Simulation summary

MnP-type nickel monosilicide in Pnma, +1% [010] uniaxial strain | PBEsol | density of states N(E) averaged over approximately EF ± 0.2 eV 0.241 states/eV per atom | strain energy Es 0.508 meV atom⁻¹ | uniaxial stress (+ tensile, − compressive) 0.892 GPa
MnFe₂Co in P2/m, (001) plane strained biaxially by -1% | LDA | density of states N(E) averaged over approximately EF ± 0.2 eV 1.598 states/eV per atom | spin polarization ratio near the Fermi energy 14.93 % | maximum local spin moment 2.126 Bohr magnetons
Pt₅PdGe₂Si in Amm2, P = 6 GPa | r2SCAN | density of states N(E) averaged over approximately EF ± 0.2 eV 0.204 states/eV per atom
ordered Ta₀.₅Nb₀.₅N in P3̄m1 | PBEsol | density of states N(E) averaged over approximately EF ± 0.2 eV 0.204 states/eV per atom
NaGaZr₂O₆ in P4/mmm, fixed NaInZr₂O₆ cell | PBE | density of states N(E) averaged over approximately EF ± 0.2 eV 0.486 states/eV per atom
GdZnTl in P6₃/mmc, (0001) plane strained biaxially by +0.8% | PBE+U (remark: doubtful) | density of states N(E) averaged over approximately EF ± 0.2 eV 0.452 states/eV per atom | spin polarization ratio near the Fermi energy -11.59 %
NbAl₂ in I4/mmm, P = 9 GPa | r2SCAN | density of states N(E) averaged over approximately EF ± 0.2 eV 0.561 states/eV per atom | average electron speed at the Fermi level 5.599 10⁵ m/s
TiVO₄ in I4̄m2, (001) plane strained biaxially by +3.6% | LDA | density of states N(E) averaged over approximately EF ± 0.2 eV 0.553 states/eV per atom | spin polarization ratio near the Fermi energy 79.48 % | maximum local spin moment 0.565 Bohr magnetons | strain energy Es 29.24 meV atom⁻¹ | average in-plane stress (tensile positive) 12.46 GPa
ZrNbTa2Si4 in Pmmm | LAK | density of states N(E) averaged over approximately EF ± 0.2 eV 0.403 states/eV per atom
CoCu in P3m1 | PBEsol | density of states N(E) averaged over approximately EF ± 0.2 eV 0.777 states/eV per atom | spin polarization ratio near the Fermi energy -55.31 % | maximum local spin moment 1.675 Bohr magnetons
SnMoSe₂Te₂ in P6̄m2 | LDA | density of states N(E) averaged over approximately EF ± 0.2 eV 0.315 states/eV per atom
Nb₂CuAl in Pmmm, (001) plane strained biaxially by +1% | r2SCAN | density of states N(E) averaged over approximately EF ± 0.2 eV 0.604 states/eV per atom | average electron speed at the Fermi level 3.968 10⁵ m/s | strain energy Es 2.615 meV atom⁻¹ | average in-plane stress (tensile positive) 2.582 GPa
Zr₂CO in R3̄m, P = 7.5 GPa | LAK | density of states N(E) averaged over approximately EF ± 0.2 eV 0.268 states/eV per atom | average electron speed at the Fermi level 7.275 10⁵ m/s
Nb₂CSi in R3̄m | PBEsol | density of states N(E) averaged over approximately EF ± 0.2 eV 0.674 states/eV per atom | average electron speed at the Fermi level 4.856 10⁵ m/s
TaNb₂N₃ in P3̄m1, P = 7.5 GPa | PBE | density of states N(E) averaged over approximately EF ± 0.2 eV 0.443 states/eV per atom
bismuth vanadate in P4̄m2, fixed BiTaO₄ cell | r2SCAN | density of states N(E) averaged over approximately EF ± 0.2 eV 0.346 states/eV per atom | maximum local spin moment 0.918 Bohr magnetons
ordered Hf₀.₅Zr₀.₅C in R3̄m, (112̄0) plane strained biaxially by +1.6% | PBEsol | density of states N(E) averaged over approximately EF ± 0.2 eV 0.152 states/eV per atom | average electron speed at the Fermi level 5.888 10⁵ m/s | strain energy Es 10.37 meV atom⁻¹ | average in-plane stress (tensile positive) 8.207 GPa
Ti₆InAlC₂ in P4/mmm, +6.75% shear deformation between [001] and [100] | PBE | density of states N(E) averaged over approximately EF ± 0.2 eV 0.690 states/eV per atom | strain energy Es 17.86 meV atom⁻¹ | shear component of the stress tensor 5.526 GPa
Na₄CdTl₃ in P4̄m2, (100) plane strained biaxially by -1% | PBE | density of states N(E) averaged over approximately EF ± 0.2 eV 0.278 states/eV per atom | strain energy Es 0.744 meV atom⁻¹ | average in-plane stress (tensile positive) -0.435 GPa
CsCl-type TiRu | PBE | density of states N(E) averaged over approximately EF ± 0.2 eV 0.255 states/eV per atom | average electron speed at the Fermi level 7.320 10⁵ m/s
PtCu₂Al₃ in Fmm2, P = 4.5 GPa | optB88-vdW | density of states N(E) averaged over approximately EF ± 0.2 eV 0.341 states/eV per atom
V2F in Fmmm | PBEsol | density of states N(E) averaged over approximately EF ± 0.2 eV 0.812 states/eV per atom | average electron speed at the Fermi level 3.027 10⁵ m/s
ZrMoN₂ in P3̄m1, P = 7.5 GPa | revTPSS | density of states N(E) averaged over approximately EF ± 0.2 eV 0.293 states/eV per atom
Ga2Ru in P4/mmm | LDA | density of states N(E) averaged over approximately EF ± 0.2 eV 0.349 states/eV per atom | average electron speed at the Fermi level 8.802 10⁵ m/s